First-principles data

WC gives FePtPdNi [Pmmm] (-3.6% biaxial strain in the (010) plane, other dimensions held) a net magnetic moment μ of 1.15 μ_B/atom.
PBE0 gives monoclinic manganese dichloride [C2/m] ([010]–[100] shear strain: +4.5%) a net magnetic moment μ of 0.00 μ_B/atom.